First-principles data

At the PBEsol with a finer k-mesh on r²SCAN+rVV10 geometries level, the Ru/o-ZrO₂/Ru stack in short circuit ((111)-oriented Pca2_1 film, (0001)-oriented metal) (6 cation planes thick, hcp Ru strained to fit the film, abrupt single-domain model, polarization counted from cubic fluorite, with 1 O added for each outermost cation at its top interface, at the top electrode) (remark: the same calculation in r2SCAN+rVV10 missed its lab check; includes any change in the interface's bonding) shows a change in the electron barrier on polarization switching (pointing away from the electrode minus toward it) of 0.28 eV.
According to HSE06-D3(BJ)//r²SCAN+rVV10, the etch step (*O)3SiF + HF(g) → (*O)2SiF2 + *OH (HF breaking the Si-O back bond; biaxially strained by +2%) on SiO₂(101) surface in the α-cristobalite phase with a silanol number of 4.9 OH/nm² (single silanols) (lateral cell size: 1.70 nm²) has a calculated gap of the thin slab with its surface states (before the step) of 7.63 eV, a highest occupied level of the slab (before the step, relative to vacuum) of -9.05 eV, a lowest unoccupied level of the slab (before the step, relative to vacuum) of -1.42 eV, a calculated gap of the thin slab with its surface states (at the transition state) of 7.56 eV and a calculated gap of the thin slab with its surface states (with the products adsorbed) of 7.53 eV.
At the HSE06 ΔSCF on r²SCAN+rVV10 geometries level, a C atom (in C8H13Pt; bonded to H and 2 C, and to Si of the surface) of reacted Pt(MeCp)Me3 (split into C8H13Pt (on Ge and Si) and CH3 (on Si)) on bare Si0.5Ge0.5(100), with buckled dimers (p(2×2)) (coverage 0.82 per nm²) (remark: not checked against measurements; one random arrangement of the alloy; other products may be lower) shows a core-level C 1s binding-energy shift (relative to C bonded to H, 2 C and Pt in gaseous Pt(MeCp)Me3, a mean over 2 such atoms) of -0.86 eV.
At the B2GP-PLYP-D3(BJ)//ωB97X-D3(BJ) level, the gas-phase dissociation Mo(vtms)(CO)4 → Mo(vtms)(CO)3 + CO (vtms: vinyltrimethylsilane) (remark: not checked against measurements; a structure keeps a stray imaginary mode) shows a bond dissociation energy at 0 K of 1.34 eV.
At the LAK + Landauer transport level, substitutional Ta on Si sites at the (131) twin boundary in C54 TiSi₂ (2.74 solute atoms per nm², with a the shortest axis and c the longest) (remark: the same calculation in r2SCAN missed its lab check on pure metals' clean boundaries; may not be converged) shows a specific resistance added to the clean boundary's of 0.75 fΩ m², a specific resistance of 2.66 fΩ m², a mean electron reflection probability of 62.5 % and a Landauer conductance per area of 0.2352 ×10¹⁵ S/m².
At the BEEF-vdW on rev-vdW-DF2 geometries level, an ordered monolayer of the alcohol C10H5F17O (R-OH → RO* + ½ H2, R = 1H,1H,2H,2H-perfluorodecyl) on pristine (111) facet of Pt (packing density 3 molecules/nm², 1 per supercell) (remark: this kind of calculation missed its lab check; such changes were mostly too negative) shows a change in work function on coating of -0.16 eV.
At the PBEsol on HSE06 geometries level, a complex of a W-for-Hf substitution and an Al-for-Hf substitution in ordered Hf₀.₅Zr₀.₅O₂ [Pc] (polar orthorhombic phase, Hf and Zr in alternate (001) planes, charge -1, spin 1, about C1 symmetry, nucleus: Zr with 7 O at 2.02 to 2.34 Å, 3.41 Å from the atom with the most spin) (remark: hardly checked against measurements for such a metal; the isotropic part is numerically unsure by about 3 MHz; the isotropic part lacks core polarization) shows an isotropic ⁹¹Zr hyperfine coupling a of -6.50 MHz.
At the HISS level, a Se-for-O substitution in monoclinic ZrO₂ (on O bonded to 3 Zr at 2.09 Å on average, magnetization 1 μB per cell at charge +1 and 0 μB per cell at charge 0) (remark: it has rearranged away from the named sites; one charge is never the lowest (negative U); such values missed their lab check) shows a vertical emission energy if radiative (electron capture at charge +1) of 2.29 eV and a vertical photoionization energy (electron release from charge 0) of 4.72 eV.
According to TASK, a Ge dangling bond (backed by two Si and one Ge) with N in place of the Ge near the interface of SiO2 on relaxed Si0.5Ge0.5(001) (1.4 Å into the Si0.5Ge0.5 from interface 1) (remark: one site in one model; shallow levels aren't counted) has a stable charge across the gap of Si0.5Ge0.5 of 0.00 e.
At the harmonic transition-state theory on optB88-vdW//rev-vdW-DF2 level, the reaction HI* → H* + I* on Ru(0001) precovered with 3.1 Me-amd per nm² (1.59 nm² cell, Me-amd: N,N'-dimethylacetamidinate) (remark: the same calculation in rev-vdW-DF2 missed its lab check on clean surfaces' barriers; any barrier to entering the layer is left out; the saddle is mainly another motion than the bond's breaking) shows a log10 of the reaction probability per collision from the gas (300 °C, if the layer doesn't block it) of -2.9.
According to DFT (r2SCAN), an O atom (bonded to 3 Ga; 3.05 Å from the defect) at an O vacancy (charge 0; the missing O was bonded to 2 Ga and 1 Zn; nearest metals Ga at 1.6 Å, Zn at 1.7 Å, Ga at 2.8 Å, Zn at 3.0 Å and Ga at 3.2 Å) in amorphous Ga-Zn oxide (Ga:Zn = 1:1) (remark: such values missed their lab check; a learned potential made the glass) has a quadrupole coupling C_Q of ¹⁷O of 5.07 MHz and a field-gradient asymmetry η of 0.40.
According to r²SCAN molecular dynamics, one impact of a neutral 25 eV Ne atom on bare monoclinic HfO₂(1̄11) slab (normal incidence, impact line 0.80 Å from an O atom 1.2 Å below the top and 1.59 Å from a Hf atom 1.2 Å below the top, slab at 0 K) (remark: one trajectory, not a mean) has a kinetic energy of the atoms that stay (at the run's end, after 232 fs) of 8.98 eV, a gain in potential energy (at the run's end, after 232 fs) of 12.85 eV and an energy carried off by the damping that stands for the surrounding solid (at the run's end, after 232 fs) of 3.62 eV.